DFT results

transition-state theory on rev-vdW-DF2//r2SCAN+rVV10 gives the reaction HfCp(NMe2)3 → C11H22HfN3* + H* (by C-H scission; HfCp(NMe2)3 = (cyclopentadienyl)tris(dimethylamido)hafnium) at a full inhibitor layer of thiophene (bound by thiophene → C4H4S*; 2.7 per nm²) on bare W(110) (1.48 nm² cell, gas at 10 Pa) (remark: not checked against measurements; a product has no bond to the surface, and might desorb; with estimated vibrations) a log10 of the rate constant of the reverse reaction in s⁻¹ at 250 °C of 10.1.